Calculated properties

Calculations on one impact of a neutral 25 eV Ar atom on adsorbate-free buckled-dimer Si(100)-p(2×2) surface (θi = 0°, b = 1.31 Å from Si at −0.7 Å and 0.90 Å from Si at −1.4 Å relative to the top, T_slab = 0 K) with DFT (r2SCAN) (remark: not checked against measurements; one trajectory, not a mean) yield an E(relaxed slab) + E(departed species at rest) − E(initial slab) − E(free projectile) of 1.83 eV.

With RPBE on r2SCAN geometries, we obtain for one impact of a neutral 5 eV O atom on a-Si3N4 with F and NH (rearranged structure) (normal-incidence trajectory, lateral offset 1.77 Å from H (0.7 Å above top) and 1.30 Å from N (at top), T = 0 K) (remark: not checked against measurements; one trajectory, not a mean; a learned potential made the glass) a net energy change after the O impact: relaxed slab with the O plus whatever left it at rest, minus pristine slab plus free O of -1.23 eV.

With DFT (r2SCAN), we obtain for one impact of a neutral 5 eV Cl atom on bare monoclinic HfO2(-111) (incident along the normal, on a line that passes 0.80 Å from O 1.2 Å below the top and 1.59 Å from Hf 1.2 Å below the top, slab at 0 K) (remark: not checked against measurements; one trajectory, not a mean) a net energy change after the Cl impact: relaxed slab with the Cl plus whatever left it at rest, minus pristine slab plus free Cl of -1.37 eV.